Ni4Sr3 in #164; r2SCAN+rVV10; cell volume per atom: 25.6 A^3/atom